Formula	Space group	Case	Functional	Remark	Energy of formation [eV per atom]
tetragonal Pd5NiTi2	No. 139	-	RPA@r2SCAN	-	-0.61
tetragonal Fe8Ir	No. 139	-	PET-OMat-S (machine-learned potential)	-	0.06
monoclinic TaHf5C6	No. 12	-	r²SCAN	-	-1.11
monoclinic Bi3Te2Se2	No. 12	-	r²SCAN	-	-0.27
MgPd6Ag5	Cmmm	-	r²SCAN	-	-0.19
hexagonal Y2PTe	No. 194	-	HSE	doubtful: it includes the strain energy of another functional's geometry	-1.82
orthorhombic AgSc5Se4S4	No. 44	-	HSE	-	-1.82
Ti2NbP	Cmcm	-	GGA-PBEsol	-	-0.89
tetragonal Mo4V3	No. 139	-	MACE-MPA-0 (machine-learned potential)	-	-0.13
orthorhombic WTaN2	No. 36	-	PET-OMAD-S (machine-learned potential)	-	-0.87
orthorhombic Nb2Hf2CN2	No. 44	-	r²SCAN	-	-1.20
hexagonal Ga3RhY2	No. 194	-	vdW-DF-C09	doubtful: it includes the strain energy of another functional's geometry	-0.78
monoclinic Si2AsNO	No. 4	-	HSE	-	-1.10
Mg2Pb3Se3Te2	Imm2	-	GGA-PBEsol	-	-0.65
tetragonal In5CP4	No. 87	-	LDA	doubtful: it includes the strain energy of another functional's geometry	0.31
rhombohedral ZrSeHI	No. 160	-	rev-vdW-DF2	-	-1.14
rhombohedral AgIrLa2	No. 166	-	r2SCAN+SOC	-	-0.53
monoclinic ZrTe3 (zirconium tritelluride)	No. 11	2D form, 1 layer	LDA	doubtful: it includes the strain energy of another functional's geometry	-0.67
Ba2YSnO6	Fm-3m	-	OFR2	-	-2.64
PdNb2Te6	C2/m	sheet, 1 layer	r2SCAN+D3(BJ)	-	-0.36
Hf2Ta5C7	R-3m	-	HSE	-	-0.86
monoclinic GaAlLa2O6	No. 14	-	HSE	-	-3.12
orthorhombic Al2Cu2Pt3Ru	No. 69	-	BEEF-vdW	-	-0.52
monoclinic GaIn5As2Sb4	No. 8	-	N12	-	-0.08
ZrIr2In	I4/mmm	-	vdW-DF-C09	doubtful: it includes the strain energy of another functional's geometry	-0.62
CaSc2O4	Cmcm	-	GGA-PBEsol	-	-3.47
tetragonal Al6CuCoPt4	No. 139	-	AM05	doubtful: it includes the strain energy of another functional's geometry	-0.74
monoclinic Pb2TeO5	No. 12	-	r²SCAN	-	-1.13
monoclinic Sn2CoCu4S7	No. 5	-	HSE	not the ground state	-0.53
tetragonal Cs2TeI4	No. 139	-	r²SCAN	-	-1.24
rhombohedral Ga5P2Sb3	No. 160	-	HSE	doubtful: it includes the strain energy of another functional's geometry	-0.27
monoclinic Ga2PSb	No. 12	-	PET-OMat-S (machine-learned potential)	doubtful	-0.01